Simulation summary

Crystal, Symmetry, Theory, Largest atomic moment [μB], Magnetisation [T], Lead of parallel spins over the best other order [meV per magnetic atom]
K2WTcO6, #166, r²SCAN, 1.24, 0.00, -376